Simulation summary

α-Al2O3, N–N defect pair (NO–NO), charge +2, spin 1, about C1 symmetry, nucleus: Al with 5 O at 1.83 to 1.98 Å and 1 N at 2.12 Å, 2.9 Å from the atom with the most spin
functional: DD-PBE0 on HSE06 geometries
remark: the isotropic part lacks core polarization
a_iso(²⁷Al): 18.1 MHz
axial part b of the aluminum-27 hyperfine interaction (A∥ = A_iso + 2b): 3.41 MHz